DFT (PBEsol) predicts that an In substitutional on Fe (15-fold site) in xifengite (Fe5Si3) (1 in 20) has an energy of substitution of 1.79 eV.
r2SCAN meta-GGA gives Y5LaAsP5 (P1) an enthalpy of formation of -1.86 eV/atom.
r2SCAN meta-GGA gives a 2D sheet of ZrTeS4 a lattice parameter a of 3.744 Å, a b lattice parameter of 6.589 Å and a z_max − z_min of the atomic positions of 2.943 Å.
HISS predicts that the (100) surface of Rb3AuSn4 (Pmmn) (14.1 Å film) has a calculated band-gap energy of 0.94 eV.